First-principles data

RaCuAmS$_{3}$ in Cmcm / DFT (r2SCAN) / plasma frequency: 1.34 eV / rms Fermi velocity: 1.99 ×10⁵ m/s / resistivity times mean free path: 59.0 ×10⁻¹⁶ Ω m² / lowest plasma frequency: 0.41 eV / highest plasma frequency: 1.91 eV / resistivity times mean free path along best axis: 30.0 ×10⁻¹⁶ Ω m²
C36 MgNi2 in P63/mmc / DFT (r2SCAN) / plasma frequency: 3.43 eV / rms Fermi velocity: 2.71 ×10⁵ m/s / resistivity times mean free path: 13.5 ×10⁻¹⁶ Ω m² / lowest plasma frequency: 2.28 eV / highest plasma frequency: 3.87 eV / resistivity times mean free path along best axis: 11.1 ×10⁻¹⁶ Ω m²
ScCoAs in Pnma / DFT (r2SCAN) / plasma frequency: 1.12 eV / rms Fermi velocity: 1.99 ×10⁵ m/s / resistivity times mean free path: 90.4 ×10⁻¹⁶ Ω m² / lowest plasma frequency: 0.83 eV / highest plasma frequency: 1.30 eV / resistivity times mean free path along best axis: 71.2 ×10⁻¹⁶ Ω m²
Zr2CrIr2CuAl2 in P-4m2 / DFT (r2SCAN) / plasma frequency: 2.74 eV / rms Fermi velocity: 4.54 ×10⁵ m/s / resistivity times mean free path: 30.7 ×10⁻¹⁶ Ω m² / lowest plasma frequency: 2.09 eV / highest plasma frequency: 3.72 eV / resistivity times mean free path along best axis: 17.8 ×10⁻¹⁶ Ω m²
ScMgNiRh in P4mm / DFT (r2SCAN) / plasma frequency: 3.33 eV / rms Fermi velocity: 4.80 ×10⁵ m/s / resistivity times mean free path: 23.2 ×10⁻¹⁶ Ω m² / lowest plasma frequency: 2.65 eV / highest plasma frequency: 4.38 eV / resistivity times mean free path along best axis: 13.7 ×10⁻¹⁶ Ω m²
Mg3MnNi8 in R3m / DFT (r2SCAN) / plasma frequency: 4.09 eV / rms Fermi velocity: 3.25 ×10⁵ m/s / resistivity times mean free path: 12.3 ×10⁻¹⁶ Ω m² / lowest plasma frequency: 3.91 eV / highest plasma frequency: 4.18 eV / resistivity times mean free path along best axis: 11.7 ×10⁻¹⁶ Ω m²
Ag4Au2In3 in P-1 / DFT (r2SCAN) / plasma frequency: 7.01 eV / rms Fermi velocity: 11.7 ×10⁵ m/s / resistivity times mean free path: 12.2 ×10⁻¹⁶ Ω m² / lowest plasma frequency: 6.28 eV / highest plasma frequency: 7.66 eV / resistivity times mean free path along best axis: 10.6 ×10⁻¹⁶ Ω m²
Zr$_{2}$Cr$_{2}$Ge$_{2}$C in C2/m / DFT (r2SCAN) / plasma frequency: 2.52 eV / rms Fermi velocity: 2.53 ×10⁵ m/s / resistivity times mean free path: 21.1 ×10⁻¹⁶ Ω m² / lowest plasma frequency: 2.36 eV / highest plasma frequency: 2.63 eV / resistivity times mean free path along best axis: 20.0 ×10⁻¹⁶ Ω m²
Er$_{2}$Ni$_{2}$Ga in Immm / DFT (r2SCAN) / plasma frequency: 4.05 eV / rms Fermi velocity: 4.58 ×10⁵ m/s / resistivity times mean free path: 14.6 ×10⁻¹⁶ Ω m² / lowest plasma frequency: 2.65 eV / highest plasma frequency: 5.17 eV / resistivity times mean free path along best axis: 10.3 ×10⁻¹⁶ Ω m²
CaPd$_{2}$P$_{2}$ in P4/nmm / DFT (r2SCAN) / plasma frequency: 4.15 eV / rms Fermi velocity: 5.46 ×10⁵ m/s / resistivity times mean free path: 17.0 ×10⁻¹⁶ Ω m² / lowest plasma frequency: 3.14 eV / highest plasma frequency: 4.57 eV / resistivity times mean free path along best axis: 14.0 ×10⁻¹⁶ Ω m²
Sr$_{3}$Ta$_{2}$O$_{2}$N$_{4}$ in I4/mmm / DFT (r2SCAN) / plasma frequency: 0.91 eV / rms Fermi velocity: 2.01 ×10⁵ m/s / resistivity times mean free path: 133 ×10⁻¹⁶ Ω m² / lowest plasma frequency: 0.06 eV / highest plasma frequency: 1.11 eV / resistivity times mean free path along best axis: 88.8 ×10⁻¹⁶ Ω m²
Rb$_{2}$Pd$_{2}$Hg in R$\bar{3}$m / r2SCAN+rVV10 / plasma frequency: 4.11 eV / rms Fermi velocity: 7.76 ×10⁵ m/s / resistivity times mean free path: 24.0 ×10⁻¹⁶ Ω m² / lowest plasma frequency: 2.69 eV / highest plasma frequency: 4.66 eV / resistivity times mean free path along best axis: 19.4 ×10⁻¹⁶ Ω m²
Ag7Au3Sb in P3m1 / DFT (r2SCAN) / plasma frequency: 4.94 eV / rms Fermi velocity: 8.19 ×10⁵ m/s / resistivity times mean free path: 17.3 ×10⁻¹⁶ Ω m² / lowest plasma frequency: 4.55 eV / highest plasma frequency: 5.65 eV / resistivity times mean free path along best axis: 13.5 ×10⁻¹⁶ Ω m²
MgIn$_{5}$Ga$_{2}$ in I4/mmm / DFT (r2SCAN) / plasma frequency: 8.84 eV / rms Fermi velocity: 12.6 ×10⁵ m/s / resistivity times mean free path: 8.35 ×10⁻¹⁶ Ω m² / lowest plasma frequency: 8.56 eV / highest plasma frequency: 9.38 eV / resistivity times mean free path along best axis: 7.39 ×10⁻¹⁶ Ω m²
Li$_{2}$TiOsO$_{6}$ in R3 / DFT (r2SCAN) / plasma frequency: 1.69 eV / rms Fermi velocity: 1.94 ×10⁵ m/s / resistivity times mean free path: 35.0 ×10⁻¹⁶ Ω m² / lowest plasma frequency: 1.35 eV / highest plasma frequency: 2.23 eV / resistivity times mean free path along best axis: 21.0 ×10⁻¹⁶ Ω m²
ScAgZnSn in Pmmm / DFT (r2SCAN) / plasma frequency: 5.70 eV / rms Fermi velocity: 7.11 ×10⁵ m/s / resistivity times mean free path: 11.5 ×10⁻¹⁶ Ω m² / lowest plasma frequency: 5.42 eV / highest plasma frequency: 6.01 eV / resistivity times mean free path along best axis: 9.87 ×10⁻¹⁶ Ω m²
Sc$_{3}$NbRu$_{4}$ in I4/mmm / DFT (r2SCAN) / plasma frequency: 5.64 eV / rms Fermi velocity: 7.12 ×10⁵ m/s / resistivity times mean free path: 11.7 ×10⁻¹⁶ Ω m² / lowest plasma frequency: 5.34 eV / highest plasma frequency: 5.78 eV / resistivity times mean free path along best axis: 11.1 ×10⁻¹⁶ Ω m²
SrAuZn$_{2}$Sn in Imm2 / DFT (r2SCAN) / plasma frequency: 5.45 eV / rms Fermi velocity: 7.86 ×10⁵ m/s / resistivity times mean free path: 13.6 ×10⁻¹⁶ Ω m² / lowest plasma frequency: 4.98 eV / highest plasma frequency: 5.74 eV / resistivity times mean free path along best axis: 11.9 ×10⁻¹⁶ Ω m²
Ca$_{2}$Ag$_{3}$AlSn$_{4}$ in P$\bar{4}$m2 / DFT (r2SCAN) / plasma frequency: 4.60 eV / rms Fermi velocity: 9.55 ×10⁵ m/s / resistivity times mean free path: 23.3 ×10⁻¹⁶ Ω m² / lowest plasma frequency: 1.34 eV / highest plasma frequency: 5.56 eV / resistivity times mean free path along best axis: 16.1 ×10⁻¹⁶ Ω m²
ZrTi2B6 in P6/mmm / DFT (r2SCAN) / plasma frequency: 3.87 eV / rms Fermi velocity: 6.90 ×10⁵ m/s / resistivity times mean free path: 23.5 ×10⁻¹⁶ Ω m² / lowest plasma frequency: 3.74 eV / highest plasma frequency: 3.94 eV / resistivity times mean free path along best axis: 22.4 ×10⁻¹⁶ Ω m²
La$_{3}$Pd$_{4}$As$_{4}$ in Immm / DFT (r2SCAN) / plasma frequency: 2.47 eV / rms Fermi velocity: 3.78 ×10⁵ m/s / resistivity times mean free path: 31.8 ×10⁻¹⁶ Ω m² / lowest plasma frequency: 1.19 eV / highest plasma frequency: 2.93 eV / resistivity times mean free path along best axis: 22.3 ×10⁻¹⁶ Ω m²
La$_{4}$AlSn$_{3}$ in Pmm2 / DFT (r2SCAN) / plasma frequency: 2.06 eV / rms Fermi velocity: 3.13 ×10⁵ m/s / resistivity times mean free path: 39.7 ×10⁻¹⁶ Ω m² / lowest plasma frequency: 0.82 eV / highest plasma frequency: 3.21 eV / resistivity times mean free path along best axis: 17.0 ×10⁻¹⁶ Ω m²
Ca$_{3}$Ag$_{2}$In in Cmmm / DFT (r2SCAN) / plasma frequency: 4.29 eV / rms Fermi velocity: 6.20 ×10⁵ m/s / resistivity times mean free path: 18.2 ×10⁻¹⁶ Ω m² / lowest plasma frequency: 3.58 eV / highest plasma frequency: 5.30 eV / resistivity times mean free path along best axis: 12.8 ×10⁻¹⁶ Ω m²
Ca$_{3}$Ni$_{6}$PdB$_{2}$ in R$\bar{3}$m / DFT (r2SCAN) / plasma frequency: 2.52 eV / rms Fermi velocity: 3.99 ×10⁵ m/s / resistivity times mean free path: 32.9 ×10⁻¹⁶ Ω m² / lowest plasma frequency: 2.09 eV / highest plasma frequency: 3.22 eV / resistivity times mean free path along best axis: 22.0 ×10⁻¹⁶ Ω m²
Y2ScSe3 in Immm / DFT (r2SCAN) / plasma frequency: 5.56 eV / rms Fermi velocity: 6.95 ×10⁵ m/s / resistivity times mean free path: 11.7 ×10⁻¹⁶ Ω m² / lowest plasma frequency: 5.08 eV / highest plasma frequency: 5.95 eV / resistivity times mean free path along best axis: 10.5 ×10⁻¹⁶ Ω m²
La$_{6}$Ga$_{2}$Bi in Immm / DFT (r2SCAN) / plasma frequency: 1.39 eV / rms Fermi velocity: 1.83 ×10⁵ m/s / resistivity times mean free path: 52.5 ×10⁻¹⁶ Ω m² / lowest plasma frequency: 1.27 eV / highest plasma frequency: 1.44 eV / resistivity times mean free path along best axis: 46.2 ×10⁻¹⁶ Ω m²
Ca$_{5}$Ni$_{9}$P$_{7}$ in P$\bar{6}$ / DFT (r2SCAN) / plasma frequency: 1.56 eV / rms Fermi velocity: 1.48 ×10⁵ m/s / resistivity times mean free path: 34.9 ×10⁻¹⁶ Ω m² / lowest plasma frequency: 1.11 eV / highest plasma frequency: 2.20 eV / resistivity times mean free path along best axis: 19.6 ×10⁻¹⁶ Ω m²
Ca2Rh2AsP in Pmc21 / DFT (r2SCAN) / plasma frequency: 2.87 eV / rms Fermi velocity: 3.07 ×10⁵ m/s / resistivity times mean free path: 20.3 ×10⁻¹⁶ Ω m² / lowest plasma frequency: 1.78 eV / highest plasma frequency: 3.81 eV / resistivity times mean free path along best axis: 12.1 ×10⁻¹⁶ Ω m²
TaCoAl in P-62m / DFT (r2SCAN) / plasma frequency: 1.05 eV / rms Fermi velocity: 2.43 ×10⁵ m/s / resistivity times mean free path: 116 ×10⁻¹⁶ Ω m² / lowest plasma frequency: 0.99 eV / highest plasma frequency: 1.08 eV / resistivity times mean free path along best axis: 110 ×10⁻¹⁶ Ω m²
Zr3Cu2Si4 in C2/m / DFT (r2SCAN) / plasma frequency: 2.67 eV / rms Fermi velocity: 4.53 ×10⁵ m/s / resistivity times mean free path: 33.4 ×10⁻¹⁶ Ω m² / lowest plasma frequency: 2.46 eV / highest plasma frequency: 2.91 eV / resistivity times mean free path along best axis: 27.7 ×10⁻¹⁶ Ω m²
MnPd$_{3}$Cu$_{4}$ in I4/mmm / DFT (r2SCAN) / plasma frequency: 4.51 eV / rms Fermi velocity: 4.91 ×10⁵ m/s / resistivity times mean free path: 14.0 ×10⁻¹⁶ Ω m² / lowest plasma frequency: 4.35 eV / highest plasma frequency: 4.58 eV / resistivity times mean free path along best axis: 13.4 ×10⁻¹⁶ Ω m²
Ta$_{2}$Pd$_{6}$Pt in C2/m / DFT (r2SCAN) / plasma frequency: 3.31 eV / rms Fermi velocity: 3.64 ×10⁵ m/s / resistivity times mean free path: 18.2 ×10⁻¹⁶ Ω m² / lowest plasma frequency: 2.85 eV / highest plasma frequency: 3.59 eV / resistivity times mean free path along best axis: 15.4 ×10⁻¹⁶ Ω m²